DFT results

Calculations on the reaction Si2* → 2 Si* on Al-terminated γ-TiAl(110) with r2SCAN+rVV10//rev-vdW-DF2 (remark: not checked against measurements; the slab's lower magnetic state isn't used) yield a reaction energy (each species adsorbed separately) of 0.54 eV. With harmonic transition-state theory on RPBE//rev-vdW-DF2, we obtain for the splitting of surface-bound SiH2Br into surface-bound SiHBr and one hydrogen adatom on the silicon/titanium-terminated (131) face of C54 TiSi2 (a-axis shortest, c-axis longest) (remark: the barrier may be too low, as DFT didn't follow the whole path) a log10 of the forward rate constant in s⁻¹ (200 °C) of 9.4, a log10 of the forward rate constant in s⁻¹ (300 °C) of 10.1, a log10 of the forward rate constant in s⁻¹ (400 °C) of 10.6 and a log10 of the backward rate constant in s⁻¹ (300 °C, per site at unit coverages) of 7.9. With harmonic transition-state theory on optB88-vdW//rev-vdW-DF2, we obtain for surface dissociation of SiI* to I* + Si* on Mo(110) precovered by silicon (16.9 atoms nm⁻²) (slab area 1.12 × 10⁻¹⁴ cm² per cell) (remark: the same calculation in rev-vdW-DF2 missed its lab check on clean surfaces' barriers; the surface itself rearranges; the barrier may be too high, as the path starts above the reactants' lowest state; the saddle has no imaginary mode on a rigid slab) a log10 of the forward rate constant in s⁻¹ (200 °C) of 8.2, a log10 of the forward rate constant in s⁻¹ (300 °C) of 9.1 and a log10 of the forward rate constant in s⁻¹ (400 °C) of 9.7. With r2SCAN ΔSCF on r2SCAN+rVV10 geometries, we obtain for a Cl atom (in C2H5Cl3Ta; bonded to Ta; accepting an H bond from O; one of 3 alike) of the adsorbed product of the step O-TaCl4* + BEt3 → O-TaEtCl3* + BEt2Cl (earlier: TaCl5 binds at O-H and loses Cl as HCl) on α-cristobalite SiO2(101) with 4.9 Q³ silanols/nm² (adsorption density 0.61 nm⁻²) (remark: its lab check passed, but had no case like this; the product may have lower forms) a core-level Cl 2p3/2 binding energy (from the vacuum level of the adsorbate-free surface, calibrated to one measured line) of 204.93 eV. With r2SCAN + one-dimensional multiphonon theory with HSE06 coupling, we obtain for Ir in an interstitial position in monoclinic HfO2 (space group P21/c) (overall spin moment 0 μB when the defect charge is +1, 1 μB when it is 0) (remark: one charge is never the lowest (negative U); from an extrapolated curve; near or past the s-wave limit, so it only shows fast capture; such values missed their lab check badly, and real capture can be far faster) a direct multiphonon capture cross-section at 300 K (electron capture at charge +1) of 3.6e-15 cm². Calculations on Zr on Si's site in ZrSi2 (space group Cmcm) (the 4c Si site whose nearest neighbor is Si at 2.60 Å) with PBEsol + dilute-defect thermodynamics (remark: not checked against measurements) yield an effective formation energy at low temperature (stoichiometric crystal) of 4.71 eV. With rev-vdW-DF2 on r2SCAN+rVV10 geometries, we obtain for one Ni atom on defect-free freestanding single-layer GaS (remark: the same calculation in r2SCAN+rVV10 missed its lab check) a binding energy (at its deepest site, against the free atom, positive if bound) of 3.92 eV and an energy relative to the free atom (at the transition state for passing through) of -2.32 eV. With RPBE//r2SCAN+rVV10, we obtain for the reaction AsH3(g) + H* → AsH2* + H2(g) (exchange with a surface group; the molecule's H atom bonds to the surface group's H atom, and the rest of the molecule stays on the surface) at a surface P atom on H-passivated InP(001) with a 2×2 reconstruction (every dimer bearing a single H, lateral cell area of 1.39 nm²) (remark: not checked against measurements) an adsorption energy before reaction (negative if bound) of 0.14 eV, a reaction energy (from the separated reactants to the separated products) of 0.53 eV, a reaction energy (from the separated reactants to the adsorbed products, before desorption) of 0.58 eV and a desorption energy of the gaseous product of -0.05 eV. With PBE0-D3(BJ)//ωB97X-D3(BJ), we obtain for the gas-phase dissociative ionization e⁻ + AsH2(vinyl) → AsH(vinyl) + H⁺ + 2 e⁻ (remark: not checked against measurements) a thermochemical threshold energy at 0 K of 16.47 eV. With transition-state theory on ωB97M(2)//PBE0-D3(BJ), we obtain for the gas-phase reaction Rh(C5Me5)(cod) + NH3 → Rh(NH2)(cod) + C5Me5H (cod: 1,5-cyclooctadiene) (remark: not checked against measurements; the saddle lies below the separated products; the barrier from the reactants' complex may be much higher) a log10 of the rate per molecule in s⁻¹ under 100 Pa of the co-reactant (200 °C) of -20.8, a log10 of the rate per molecule in s⁻¹ under 100 Pa of the co-reactant (300 °C) of -16.9 and a log10 of the rate per molecule in s⁻¹ under 100 Pa of the co-reactant (400 °C) of -14.2. Calculations on BO* dissociation to B* and O* on the Si-terminated CoSi2(111) surface with RPBE//rev-vdW-DF2 (remark: not checked against measurements) yield a reaction energy (each species adsorbed separately) of 1.57 eV. With RPBE ΔSCF on r2SCAN+rVV10 geometries, we obtain for a C atom (bonded to 3 H and C; one of 6 alike) of gaseous bis(tert-butyl)tellurium (Te(tBu)2) (one molecule in free space) (remark: its lab check passed, but lacked some of these elements) a core-level C 1s binding energy (from the vacuum level, calibrated to one measured line) of 290.26 eV and a core-level C 1s binding-energy shift (relative to C bonded to 4 H in gaseous CH4) of -0.58 eV. With B3LYP-D4/C-PCM with no outer waters, we obtain for aqueous [TiCl(H2O)5]²⁺ (octahedral, doublet) a O-H bond length of the most positive H of 0.972 Å, a zero-point energy of 322.2 kJ/mol and a coordination number of Ti of 6. With r2SCAN+rVV10, we obtain for polar orthorhombic Hf0.5Zr0.5O2 with Ti substituting for 6.25% of the cations ((001) thin film, in-plane biaxial strain +1%, one Hf15Zr15Ti2O64 quasirandom supercell, homogeneous ferroelectric switching along the Pbcm path in which O²⁻ penetrates the cation planes) a mean travel of the anions relative to the cations of 0.728 Å and an effective charge of an anion over its travel of -2.06 e. With r2SCAN-D4//ωB97X-D3(BJ), we obtain for the gas-phase dissociative ionization e⁻ + HiPr-amd → CH3CHNHC(CH3)NCH(CH3)2 + CH3⁺ + 2 e⁻ (parent molecule: N,N'-diisopropylacetamidine) a thermochemical threshold energy at 0 K of 13.22 eV. Calculations on PEt3 adsorbed on bare Cu(111) (coverage 0.67 per nm², intact) with rev-vdW-DF2 (remark: the same calculation in r2SCAN+rVV10 missed its lab check) yield an adsorption energy (negative if bound) of -1.65 eV. With PBEsol ΔSCF on r2SCAN geometries, we obtain for a Mo atom (bonded to 13 Mo at 2.54 to 3.25 Å; 2.2 Å into the electrode from the electrode's outer plane) in a stack of monoclinic HfO2(010) between Mo(110) electrodes (remark: atoms' shifts narrowly missed their lab check; one small model of the interface) a core-level Mo 3d5/2 binding energy (from the Fermi level, calibrated to one measured line) of 228.13 eV, a core-level Mo 3d binding-energy shift (relative to the mean line inside the electrode) of -0.05 eV, an initial-state part of the Mo 3d shift (relative to the mean line inside the electrode) of -0.07 eV and a final-state (screening) part of the Mo 3d shift (relative to the mean line inside the electrode) of 0.02 eV. Calculations on H abstraction from adsorbed AlH2(N(CH3)2), giving AlH(N(CH3)2)* + H*, on Al/Sc-terminated Al3Sc(111) with r2SCAN+rVV10//rev-vdW-DF2 (remark: the same calculation in rev-vdW-DF2 missed its lab check) yield an activation barrier from the adsorbed reactant of 0.28 eV and an energy of the transition state relative to the gas-phase reactant of -1.91 eV. Calculations on the gas-phase reaction Lu(OiPr)3 → Lu(OiPr)2 + OiPr with a collision-limit estimate on ωB97M-V//PBE0-D3(BJ) (remark: not checked against measurements) yield a log10 of an upper bound on the high-pressure rate constant in s⁻¹ (200 °C) of -31.6, a log10 of an upper bound on the high-pressure rate constant in s⁻¹ (300 °C) of -22.8 and a log10 of an upper bound on the high-pressure rate constant in s⁻¹ (400 °C) of -16.7. Calculations on the ligand transfer F* + BCl3 → Cl* + BFCl2, which hands Cl to a top Mg atom (originally bonded to 5 F) on MgF2(110) (1.58 nm² cell) with rev-vdW-DF2//r2SCAN+rVV10 (remark: r2SCAN+rVV10 missed its lab check on barriers; a higher saddle may lie on the way; no saddle was found; the ligand ends on another atom) yield an overall barrier (largest rise from any state to a later one, desorption included) of 0.46 eV. Calculations on NO adsorbed on Si-terminated Mo3Si(110) with rev-vdW-DF2 yield a shortest bond from adsorbate N to surface Mo of 1.84 Å and a N-O bond length within the adsorbate of 1.18 Å. Calculations on gaseous TeO2⁻ (doublet, anion of: tellurium dioxide) with ωB97X-D3(BJ) yield a zero-point energy of 0.118 eV. Calculations on the reaction (Cp)* → cyclo[CCHCHCHCH]* + H* on Rh(111) precovered with 3.0 I per nm² (1.01 nm² cell) with rev-vdW-DF2 (remark: not checked against measurements) yield a reaction energy (each species adsorbed separately) of 0.70 eV. Calculations on a single W adatom on the Ru(0001) surface alloy with 25 at.% Ta in the outermost layer with r2SCAN+rVV10 (remark: this method missed its lab check on metal adatoms; the added element's arrangement is assumed) yield an adsorption energy from the free atom (negative if bound) of -7.342 eV. Calculations on tetragonal (P42/nmc) ZrO2 co-doped with Gd on 12.5% and Si on 6.25% of the cation sites, with compensating vacancies on 3.12% of the O sites (fully relaxed Zr26Gd4Si2O62 supercell, one special quasi-random structure) with GGA-PBEsol (remark: the same calculation in r2SCAN+rVV10 missed its lab check; the tetragonal cell is distorted, and is tetragonal only on average) yield a mean static permittivity (at fixed strain) of 33.2, a lowest principal static permittivity (at fixed strain) of 26.2, a middle principal static permittivity (at fixed strain) of 36.0 and a highest principal static permittivity (at fixed strain) of 37.3. Calculations on D023-ZrGa3 (crystal structure from r2SCAN) with PBEsol + Boltzmann transport with a constant relaxation time (remark: the same calculation in r2SCAN missed its lab check on Hall coefficients for a constant mean free path; so anisotropic that a polycrystal's value can lie far from the mean) yield an ordinary weak-field Hall coefficient at 295 K (negative if electron-like) (field along a) of -4.87 ×10⁻¹⁰ m³/C, an ordinary weak-field Hall coefficient at 295 K (negative if electron-like) (field along c) of -2.40 ×10⁻¹⁰ m³/C and an ordinary weak-field Hall coefficient at 295 K (negative if electron-like) (averaged over directions) of -4.05 ×10⁻¹⁰ m³/C. With r2SCAN on r2SCAN+rVV10 geometries, we obtain for a free-standing (110) film of 4 cation layers cut from rutile (P42/mnm) TiO2 (2×1 cell, with 4 H2O taken up on each face per 38 Å² cell) (remark: not checked against measurements; some molecules are loosely bound and turn easily; sensitive to the arrangement of H) a magnitude of the difference between its faces' vacuum levels of 0.00 eV. With ωB97M-V//ωB97X-D3(BJ), we obtain for the gas-phase dissociative ionization e⁻ + VOCl3 → VOCl2 + Cl⁺ + 2 e⁻ (remark: not checked against measurements; unsure, as CCSD(T) disagrees) a thermochemical threshold energy at 0 K of 16.01 eV. Calculations on hexagonal WC (space group P-6m2) with r2SCAN meta-GGA (remark: not checked against measurements) yield a ballistic conductance per area (across the (0001) plane) of 0.224 ×10¹⁵ S/m², a ballistic conductance per area (across the (10-10) plane) of 0.269 ×10¹⁵ S/m², a ballistic conductance per area (across the (11-20) plane) of 0.269 ×10¹⁵ S/m², a ballistic conductance per area (across the (10-11) plane) of 0.271 ×10¹⁵ S/m² and a ballistic conductance per area (mean over all planes) of 0.267 ×10¹⁵ S/m². With PBE0-D3(BJ)//ωB97X-D3(BJ), we obtain for the gas-phase ion-pair formation e⁻ + SnH3Et → SnH2Et⁺ + H⁻ + e⁻ (remark: not checked against measurements) a thermochemical threshold energy at 0 K of 9.51 eV. Calculations on an In atom (bonded to 6 O at 2.09 to 2.35 Å) in amorphous InGaZnO4 cooled from the melt at 270 K/ps (defect-free, melt-quenched sample 1) with r2SCAN meta-GGA (remark: such values missed their lab check, which had only other elements; a learned potential made the glass) yield a quadrupole coupling C_Q of ¹¹⁵In of 125 MHz and a field-gradient asymmetry η of 0.67. With r2SCAN meta-GGA, we obtain for an H atom (neighbours Zn at 1.71 Å (which has 4 O); nearest O at 2.17 and 2.43 Å) with the most spin in its sphere at an O vacancy holding two H (charge +1; as two H on metals; the missing O was bonded to 2 In and 1 Ga; nearest metals Ga at 1.7 Å, In at 2.1 Å, Zn at 3.1 Å, In at 3.3 Å and Zn at 3.3 Å) in amorphous oxide with a metal composition of In:Ga:Zn = 5:1:6 (remark: a learned potential made the glass; the structure isn't a minimum in HSE06; this form is never the stable one in HSE06) a net s spin on the atom (in its PAW sphere) of 0.229 electrons.